DFT results

gallium arsenide was studied in HSE06, where its computed lowest direct band-gap energy E_dir equals 1.399 eV. Measurements on it find a band gap of 1.42 eV (300 K).
Cd2ZnS2Se [P3m1] (+0.75% biaxial strain in the (0001) plane) was studied in PBE, where its computed lowest direct band-gap energy E_dir equals 0.740 eV.
Within PBE, ordered Sn0.5Ge0.5 [Cm] (-1% biaxial strain in the (001) plane) is found to have an average volume per atom of 24 A^3/atom.
Within PBE, VMoN2 [P3m1] is found to have a N(E) within ~0.2 eV of E_F of 0.409 states/eV per atom.
Al2 Ga1 In3 Sb6 [P-4m2] (-1% biaxial strain in the (001) plane) was studied in PBEsol, where its lattice parameter a equals 4.444 Å, its lattice parameter c equals 19.09 Å, its crystallographic density D_x equals 5.281 g/cm3, its average nearest-neighbor distance equals 2.703 Å, its minimum first-shell distance around Sb equals 2.667 Å and its longest center-to-vertex distance in the Sb coordination polyhedron equals 2.797 Å.
MnAl2Te4 [Fmm2] (-2.4% biaxial strain in the (001) plane) was studied in MACE-MPA-0 (machine-learned potential), where its strain energy equals 7.115 meV atom⁻¹ and its avg. in-plane stress (+ = tension) equals -1.520 GPa.
B2 In2 N3 P1 [P3m1] (on the lattice of Ga2B2N3P) was studied in LDA, where its N(E) within ~0.2 eV of E_F equals 0.273 states/eV per atom.
Ga3PAs2 [P3m1] (P3m1 order with 33% unlike pairs) was studied in GLLB-SC, where its computed band gap E_g equals 1.1 eV.
Ge7Si [C2/m] (+0.5% biaxial strain in the (001) plane) was studied in LDA, where its strain energy equals 0.605 meV atom⁻¹ and its avg. in-plane stress (+ = tension) equals 0.892 GPa.
Nb1 Sc1 [R-3m] was studied in PBE, where its N(E) within ~0.2 eV of E_F equals 1.327 states/eV per atom and its mean magnitude of the group velocity on the Fermi surface equals 3.891 10⁵ m/s.
Hf1 N5 Nb1 Ti3 [R3m] (+0.5% biaxial strain in the (0001) plane) was studied in PBE, where its ε_⊥ (normal to the (0001) plane) equals -0.399 %.
NbGa2 [P6/mmm] was studied in revPBE, where its N(E) within ~0.2 eV of E_F equals 0.550 states/eV per atom and its mean magnitude of the group velocity on the Fermi surface equals 4.231 10⁵ m/s.
InAlSb2 [R3m] was studied in PBE, where its formation energy from the elements equals -0.1 eV atom⁻¹.
Al1 Fe3 O6 [R3] was studied in PBE, where its computed band gap E_g equals 0.5 eV.
ordered CdS0.5Se0.25Te0.25 [R3m] (-2% biaxial strain in the (0001) plane) was studied in PET-OMat-S (machine-learned potential), where its average volume per atom equals 29 A^3/atom.
Within SevenNet-0 (machine-learned potential), Br1 F6 K2 Te1 [Fm-3m] is found to have an elastic stiffness coefficient c11 of 38.10 GPa, an elastic stiffness coefficient c12 of 5.23 GPa and an elastic stiffness coefficient c44 of -6.61 GPa.